Computed values

formula & symmetry & case & theory & result \\
\hline
ilmenite magnesium metastannate & - & Cu$_{Mg}$ defect, 1 in every 8 substituted & HSE06 & calculated energy of the lowest unoccupied state relative to the highest occupied state 3.204 eV; cell spin magnetic moment 1 μB; max. atomic spin moment m$_{s}$ 0.806 μB \\
Al$_{6}$PAs$_{5}$ & P3m1 & In$_{Al}$ defect (site 5 of 6), 1 in every 18 substituted & PBEsol & cell length a 4.007 angstrom; c 19.63 angstrom; average nearest-neighbor distance at the 4-coordinate dopant site 2.596 angstrom; atomic volume change ΔΩ/Ω$_{0}$ 1.125 % \\